First-principles data

compound & space group & theory & remark & result \\
\hline
Mg2Pd2Zn15 & R-3m & r2SCAN meta-GGA & - & optical dielectric constant (real part, 633 nm) -23; absorptive part ε2 of the complex permittivity for 633 nm light 28 \\
NaBiWO4(SeO4) & I-4 & r2SCAN meta-GGA & - & second-order elastic constant C16 14.1 GPa \\
Ca2Pd3Pt & R-3m & r2SCAN meta-GGA & metallic, and in good metals electrons carry most of the heat & bulk-to-shear modulus ratio 2.50; P-wave velocity VP 4.48 km/s; transverse speed of sound 2.29 km/s; average speed of sound 2.57 km/s; T_Debye 288 K; κL,min 0.71 W m-1 K-1 \\
LiP2 & P21/c & r2SCAN meta-GGA & - & electron band mass 0.58 m₀ \\
KNd2CuS4 & Cmcm & r²SCAN shifted to the HSE06 gap & - & na(589 nm) 2.56; refractive index nb at 589 nm 2.46; refractive index nc at 589 nm 2.65 \\
K3Ho3NpS8 & R-3m & r²SCAN+rVV10 & - & ab-plane hole mass 6.2 m₀ \\
KAuCl4 & P21/c & r²SCAN+rVV10 shifted to the HSE06 gap & - & computed onset energy in excess of the band gap Eg 0.44 eV; absorption threshold for vertical transitions at α = 10 μm⁻¹ 3.40 eV; 589 nm absorption coefficient due to k-conserving transitions 0.00 per μm; ideal solar cell efficiency for a 0.5 μm thick absorber with direct absorption only 4.6 % \\
SnNbS2 & P63/mmc & r2SCAN meta-GGA & - & 450 nm reflectance 43 %; 550 nm reflectance 37 %; 633 nm reflectance 43 %; 650 nm reflectance 46 % \\
Ca2Zn4Ga3Ge & P-4m2 & r2SCAN meta-GGA & - & L* (CIELAB colour) 79; CIELAB red-green coordinate a* -1; CIE b* 1; chroma C* 1 \\
Ti2Co4Ga3 & P-3m1 & r2SCAN meta-GGA & - & optical dielectric constant (real part, 633 nm) 21; absorptive part ε2 of the complex permittivity for 633 nm light 23 \\
FeTaO4 & Pnc2 & r²SCAN+U & - & formation energy from the elements -2.6 eV per atom \\
NpPuS3 & Pnma & r2SCAN meta-GGA & - & magnetization 0.91 T; Fermi-level spin polarization 100 % \\
SrNi2Si2 & Cmcm & r2SCAN meta-GGA & - & width of the hyperbolic region 0.00 eV; ⟨ε2^inter⟩ (800–2500 nm) 19 \\
SrMg14CoO16 & Pmmm & r²SCAN+U & - & average volume of strontium atoms by Bader partitioning 12.9 Å3; average volume of magnesium atoms by Bader partitioning 4.7 Å3; average volume of cobalt atoms by Bader partitioning 8.9 Å3; average volume of oxygen atoms by Bader partitioning 14.5 Å3 \\
NaTi3Bi5 & P6/mmm & r²SCAN+rVV10 & - & Fermi-level DOS projected onto Ti 3d orbitals (per eV per Ti atom) 0.82; Fermi-level DOS projected onto Bi 6s orbitals (per eV per Bi atom) 0.016; Fermi-level DOS projected onto Bi 6p orbitals (per eV per Bi atom) 0.27 \\
Ca4Cu3Si & Pmm2 & r2SCAN meta-GGA & - & incompressibility 43 GPa \\
Sr2PtAgSn2 & Pmc21 & r2SCAN meta-GGA & - & λ at the reflectance dip 610 nm; reflectance at the dip 36 % \\
NbV4In & F-43m & r2SCAN meta-GGA & - & maximum integrated spin magnetization within an atomic sphere 0.32 μB; avg. spin splitting (VBM − 1 eV to VBM) 0.064 eV; average spin splitting in the lowest 1 eV of unoccupied states 0.091 eV; altermagnetic stabilisation energy, min E_other − min EAM 0.0 meV per magnetic atom \\
CuRhCl4 & P-1 & r²SCAN+rVV10 & - & cell volume per atom 20 Å³ per atom \\
SrHf3As4 & P63/mmc & r2SCAN meta-GGA & - & bare plasma frequency ωpl 3.25 eV; RMS Fermi velocity 5.60 ×10⁵ m/s; ρ0 × λ 27.0 ×10⁻¹⁶ Ω m²; minimum plasma frequency 2.54 eV; ωp,max 3.56 eV; resistivity–mean free path product along the best axis 23.2 ×10⁻¹⁶ Ω m² \\
BaCr2P2 & I4/mmm & r2SCAN meta-GGA & - & cell volume per atom 21 Å³ per atom \\
RbNaTl2I4 & P2/m & r²SCAN+rVV10 shifted to the HSE06 gap & - & absorption threshold for vertical transitions at α = 1 μm⁻¹ 3.86 eV; computed onset energy in excess of the band gap Eg 0.40 eV; absorption threshold for vertical transitions at α = 10 μm⁻¹ 4.47 eV; 589 nm absorption coefficient due to k-conserving transitions 0.00 per μm; ideal solar cell efficiency for a 0.5 μm thick absorber with direct absorption only 0.6 % \\
Mg8RhZn2 & C2/m & r2SCAN meta-GGA & - & 4d-projected electron count per Rh site in the occupied bands 9.1; Rh 4d-band center vs. EF (occupied states) -2.11 eV; 3d-projected electron count per Zn site in the occupied bands 10; Zn 3d-band center vs. EF (occupied states) -7.52 eV \\
NH4Cu(HSeO3)2Cl & Pnma & r2SCAN meta-GGA & - & cell volume per atom 12 Å³ per atom \\
PtF5 & C2/c & r²SCAN+rVV10 & - & mean local plus induced spin moment per Pt atom 1 μB \\
Co5Ni2Rh & Pmmn & r2SCAN meta-GGA & - & density of states at the Fermi level 0.55 per eV per atom \\
Cs2RuCl4F2 & I4/mmm & HSE06 hybrid DFT & - & computed Eg (direct) 2.35 eV \\
Na2Ca3Ta2O9 & R32 & HSE06 hybrid DFT & - & computed band gap 5.2 eV \\
Ce3Pb2Sn5 & Cmmm & r2SCAN meta-GGA & - & maximum ρλ over the transport axes 29.8 ×10⁻¹⁶ Ω m²; degree of spin polarization of the current -9 % \\
SrRh2InSi & P4/nmm & r2SCAN meta-GGA & - & 3p-projected electron count per Si site in the occupied bands 2.8; Si 3p-band center vs. EF (occupied states) -3.68 eV \\
MnFe2 & Immm & r2SCAN meta-GGA & - & 3d-projected electron count per Mn site in the occupied bands 5.7; Mn 3d-band center vs. EF (occupied states) -2.71 eV; 3d-projected electron count per Fe site in the occupied bands 6.7; Fe 3d-band center vs. EF (occupied states) -2.82 eV \\
Hf4ZnInC2 & P-6m2 & r2SCAN meta-GGA & - & formation energy from the elements -0.7 eV per atom \\